First-principles data

crystal & space group & system & theory & specific surface energy [J/m^2] \\
\hline
Zr14O3N13 & Pm & (001) surface & DFT-PBEsol & 0.15 \\
TaIrSn & F$\bar{4}$3m & (100) face & r2SCAN+rVV10 & 2.83 \\